DFT results

MEAM (force field) predicts that Mn3Fe5 (R32) has a cell volume per atom of 12 Å^3/atom.